CuAg8 (Immm)
functional: DFT (r2SCAN)
first-neighbor distance r(Ag–Ag): 2.70 Å
Cu–Ag nearest-neighbor distance: 2.79 Å

Cu2FeGeS4 (I-4)
functional: DFT (r2SCAN)
Ge–S nearest-neighbor distance: 2.26 Å
Cu–S nearest-neighbor distance: 2.29 Å
Fe–S nearest-neighbor distance: 2.31 Å

LiBa5Nb4O15 (R-3m)
functional: DFT (r2SCAN)
Nb–O nearest-neighbor distance: 1.88 Å
Li–O nearest-neighbor distance: 2.19 Å
Ba–O nearest-neighbor distance: 2.76 Å

CaCo3Pd4O12 (Im-3)
functional: r2SCAN+U
Co–O nearest-neighbor distance: 1.90 Å
Pd–O nearest-neighbor distance: 2.02 Å
Ca–O nearest-neighbor distance: 2.68 Å

Sc2IrPt (P4/mmm)
functional: DFT (r2SCAN)
Sc–Ir nearest-neighbor distance: 2.80 Å
Sc–Pt nearest-neighbor distance: 2.83 Å

RbPbCuCl5 (C2/c)
functional: r2SCAN+U+rVV10
Cu–Cl nearest-neighbor distance: 2.26 Å
Pb–Cl nearest-neighbor distance: 2.77 Å
Rb–Cl nearest-neighbor distance: 3.16 Å

Ba2NiPt4Ge3 (P-4m2)
functional: DFT (r2SCAN)
Ni–Pt nearest-neighbor distance: 2.55 Å
Pt–Ge nearest-neighbor distance: 2.55 Å
Ba–Ni nearest-neighbor distance: 3.35 Å

TlMn3Br8 (R-3m)
functional: r2SCAN+U+rVV10
Mn–Br nearest-neighbor distance: 2.70 Å
Tl–Br nearest-neighbor distance: 2.92 Å

Tl3Nd2DyS6 (C2/m)
functional: r2SCAN+rVV10
Dy–S nearest-neighbor distance: 2.75 Å
Nd–S nearest-neighbor distance: 2.84 Å
Tl–S nearest-neighbor distance: 3.20 Å

Zr2Al (I4/mcm)
functional: DFT (r2SCAN)
first-neighbor distance r(Al–Al): 2.71 Å
first-neighbor distance r(Zr–Zr): 2.92 Å

LaPtCuSi2 (I-4m2)
functional: DFT (r2SCAN)
Cu–Si nearest-neighbor distance: 2.46 Å
Pt–Si nearest-neighbor distance: 2.46 Å
La–Si nearest-neighbor distance: 3.22 Å

Rb2KAg3Bi2 (R-3m)
functional: r2SCAN+rVV10
Ag–Bi nearest-neighbor distance: 2.80 Å
Rb–Bi nearest-neighbor distance: 3.63 Å
K–Bi nearest-neighbor distance: 4.03 Å

BiGaTe (Cm)
functional: r2SCAN+rVV10
Ga–Te nearest-neighbor distance: 2.66 Å
Bi–Ga nearest-neighbor distance: 2.71 Å

NiIr5 (Cmmm)
functional: DFT (r2SCAN)
first-neighbor distance r(Ir–Ir): 2.66 Å
Ni–Ir nearest-neighbor distance: 2.66 Å

Zr2TiZnC (P4/mmm)
functional: DFT (r2SCAN)
Ti–C nearest-neighbor distance: 2.09 Å
Zr–C nearest-neighbor distance: 2.26 Å
Zr–Zn nearest-neighbor distance: 3.07 Å

CsTl2SbCl6 (R3)
functional: r2SCAN+rVV10
Sb–Cl nearest-neighbor distance: 2.56 Å
Tl–Cl nearest-neighbor distance: 3.15 Å
Cs–Cl nearest-neighbor distance: 3.30 Å